DFT results

HSE06 hybrid DFT run on ordered Mg0.5Hg0.5Te [P-4m2], +1% equibiaxial strain in (001) finished: out-of-plane strain normal to (001) = -1.351 %
HSE06 hybrid DFT run on Be2Si2P3Sb [C2] finished: E_form = -0.3 eV per atom